Calculated properties

[DFT-r2SCAN] (10-12)-oriented Zr3Hf2N4 surface [P-3m1]: work function = 2.84 eV
[DFT-r2SCAN] GaNi6Ge2Sb [P21/c]: net magnetic moment μ = 0.00 μB per atom
[DFT-HSE06] stannite-type ZnAg2GeSe4: theoretical minimum direct band gap = 0.82 eV
[HSE06+D3] In7TlP8S32 [P-4]: average volume per atom = 23.1 Å^3/atom
[DFT-r2SCAN] (1 0 2)-oriented Y2PbO2 surface [I4/mmm]: work function = 3.12 eV
[DFT-r2SCAN] Be2YB13 [C2/m]: modulus of elasticity in shear = 177 GPa, tensile modulus = 406 GPa
[r²SCAN+U+rVV10] CuNO3 [R-3c], (10-17) surface: surface formation energy = 0.39 J m⁻²
[DFT-r2SCAN] BiGdO3 [R-3]: bulk modulus = 75 GPa
[the RPA on formation and cohesion (on r²SCAN's orbitals)] tetragonal InTe [I4/mcm]: ΔEf^RPA = -0.38 eV per atom, cohesive energy E_coh from ACFDT-RPA = 2.73 eV per atom; vs measured: formation enthalpy -17.2 kcal/mol (298 K)
[r²SCAN+rVV10] (10-13)-oriented ZrMg2N2 surface [P-3m1]: surface formation energy = 1.27 J m⁻²
[r²SCAN+U] (0001)-oriented FeSbO3 surface [R-3]: ionization energy = 5.41 eV
[r²SCAN+rVV10] (1 1 0)-oriented Cu2SiTe3 surface [Cc]: surface formation energy = 0.50 J m⁻²
[r²SCAN+rVV10, against HSE06's band edges] GeS [Pm], H_i center: donor ionisation energy (EC − ED) = 0.46 eV, acceptor level above the VBM = 0.66 eV, deepest defect level measured from the nearest band edge = 0.46 eV, formation energy of interstitial H⁺ with the Fermi level at the valence band maximum = 0.76 eV
[DFT-r2SCAN] Cu2KO2 [I41/amd]: E_f = -0.88 eV per atom
[DFT-r2SCAN] Mg8Cd8Sn16P31N [P1], (1-10) surface: surface formation energy = 0.75 J m⁻²
[DFT-r2SCAN] Re3B4 [P63/mmc]: modulus of elasticity in shear = 268 GPa, tensile modulus = 644 GPa